Calculated properties

MACE-MPA-0 (machine-learned potential) run on CuCo2Ni2 [#12] finished: cell volume per atom = 11.1 Å^3/atom
DFT (PBEsol) run on GaAl3PAs3 [#38] finished: calculated VBM–CBM gap = 1.12 eV
r2SCAN meta-GGA run on HfSnO4 [#65] finished: calculated VBM–CBM gap = 3.05 eV
r2SCAN meta-GGA run on BaSrZnCd3Al2Si2 [#1] finished: density of states within about 0.4 eV of the Fermi energy = 0.260 states/eV per atom, highest Gamma-point phonon wavenumber of the calculated cell = 358.4 cm-1, ΔE_mix vs. C2 Sr2ZnCd3Al2Si2 and C2 Ba2ZnCd3Al2Si2 = 4.565 meV/atom